crystal; space group; system; functional; result
rhombohedral BaGeO; R-3m; using the BaGeF cell parameters; r²SCAN; "average nearest-neighbor distance ⟨d_NN⟩ 2.517 Å; mean distance between the oxygen site and the 7 closest atoms 2.835 Å"
trigonal TlSbTeO6; P312; under biaxial strain of +2% in the (0001) plane, other dimensions fixed; r²SCAN; "average nearest-neighbor distance ⟨d_NN⟩ 2.073 Å; shortest Te nearest-neighbour distance 1.960 Å; longest Te bond length in the first coordination shell 1.960 Å"
rhombohedral MgLu2HfO6; R-3; using the MgLa2HfO6 cell parameters; r²SCAN; "average nearest-neighbor distance ⟨d_NN⟩ 2.145 Å; mean distance between the lutetium site and the 3 closest atoms 2.220 Å"
tetragonal Cu2ZnPbTe4; I-42m; using the Cu2ZnGeTe4 cell parameters; r²SCAN; "average nearest-neighbor distance ⟨d_NN⟩ 2.561 Å; mean distance between the lead site and the 4 closest atoms 2.854 Å"
cubic Lu3AlC; Pm-3m; using the Y3AlC cell parameters; PBEsol; "average nearest-neighbor distance ⟨d_NN⟩ 2.619 Å; mean distance between the lutetium site and the 2 closest atoms 2.419 Å"
hexagonal TiSe2 (titanium diselenide); P6_3mc; under biaxial strain of +1.6% in the (0001) plane, other dimensions fixed; r2SCAN+D3(BJ); "average nearest-neighbor distance ⟨d_NN⟩ 2.559 Å; shortest Se nearest-neighbour distance 2.557 Å; longest Se bond length in the first coordination shell 2.562 Å"
monoclinic KTl2TaO4; Cm; under biaxial strain of -1.5% in the (001) plane, other dimensions fixed; r²SCAN; "average nearest-neighbor distance ⟨d_NN⟩ 2.096 Å; shortest K nearest-neighbour distance 2.607 Å; longest K bond length in the first coordination shell 2.727 Å"
B2 TiCo; Pm-3m; sheared by +2.25% between the [001] and [110] axes; r²SCAN; "average nearest-neighbor distance ⟨d_NN⟩ 2.559 Å; shortest Co nearest-neighbour distance 2.559 Å; longest Co bond length in the first coordination shell 2.614 Å"
Sn2CuIn; P4/mmm; on the lattice of Ag2CuIn; r²SCAN; "average nearest-neighbor distance ⟨d_NN⟩ 2.821 Å; mean distance between the tin site and the 12 closest atoms 2.883 Å"
monoclinic InAl2NAs2; Cm; using the InAl2NSb2 cell parameters; r²SCAN; "average nearest-neighbor distance ⟨d_NN⟩ 2.242 Å; average distance from the As site to the atoms in its nearest-neighbour shell 2.815 Å"
orthorhombic Al3B2As5; Imm2; using the Al3B2P5 cell parameters; r²SCAN; "average nearest-neighbor distance ⟨d_NN⟩ 2.144 Å; average distance from the As site to the atoms in its nearest-neighbour shell 2.179 Å"
rhombohedral Al5P3Sb2; R3m; using the Ga5P3Sb2 cell parameters; r²SCAN; "average nearest-neighbor distance ⟨d_NN⟩ 2.432 Å; mean distance between the aluminum site and the 4 closest atoms 2.486 Å"
hexagonal CsIrSe2; P6_3/mmc; using the CsIrS2 cell parameters; r²SCAN; "average nearest-neighbor distance ⟨d_NN⟩ 2.677 Å; mean distance between the selenium site and the 3 closest atoms 2.476 Å"
trigonal Ba2H2O2ClBr; P3m1; using the Sr2H2O2ClBr cell parameters; HSE06; "average nearest-neighbor distance ⟨d_NN⟩ 1.812 Å; mean distance between the barium site and the 3 closest atoms 2.539 Å"
tetragonal K2MgCdP2; P-4m2; using the K2MgCdAs2 cell parameters; r²SCAN; "average nearest-neighbor distance ⟨d_NN⟩ 2.958 Å; mean distance between the phosphorus site and the 4 closest atoms 2.708 Å"
SrPt2SiAl; I-4m2; on the lattice of SrPt2GaAl; r²SCAN; "average nearest-neighbor distance ⟨d_NN⟩ 2.653 Å; mean distance between the silicon site and the 4 closest atoms 2.481 Å"
HgCd3Te4; Amm2; on the lattice of HgZn3Te4; HSE06; "average nearest-neighbor distance ⟨d_NN⟩ 2.701 Å; mean distance between the cadmium site and the 4 closest atoms 2.711 Å"
Mo2WAl; P4/mmm; on the lattice of Ti2WAl; r²SCAN; "average nearest-neighbor distance ⟨d_NN⟩ 2.754 Å; mean distance between the molybdenum site and the 14 closest atoms 2.941 Å"
monoclinic SrTa2O6 (strontium metatantalate); C2/m; sheared by +3.6% between the [100] and [010] axes; r²SCAN; "average nearest-neighbor distance ⟨d_NN⟩ 1.944 Å; shortest Ta nearest-neighbour distance 1.818 Å; longest Ta bond length in the first coordination shell 2.223 Å"
rhombohedral GeVTe3; R-3; using the GeCrTe3 cell parameters; r2SCAN+rVV10; "average nearest-neighbor distance ⟨d_NN⟩ 2.582 Å; mean distance between the vanadium site and the 6 closest atoms 2.799 Å"
rhombohedral Na2ZnO2; R-3m; using the Na2NiO2 cell parameters; r²SCAN; "average nearest-neighbor distance ⟨d_NN⟩ 2.140 Å; mean distance between the zinc site and the 6 closest atoms 2.130 Å"
WV2C2; R-3m; on the lattice of TiV2C2; r²SCAN; "average nearest-neighbor distance ⟨d_NN⟩ 2.034 Å; mean distance between the tungsten site and the 6 closest atoms 2.170 Å"
MgMn2Hg2Te5; Imm2; on the lattice of MgCd2Hg2Te5; HSE06; "average nearest-neighbor distance ⟨d_NN⟩ 2.819 Å; mean distance between the manganese site and the 4 closest atoms 2.801 Å"
orthorhombic NbPt2; Immm; using the NbCo2 cell parameters; PBEsol; "average nearest-neighbor distance ⟨d_NN⟩ 2.570 Å; mean distance between the platinum site and the 12 closest atoms 2.611 Å"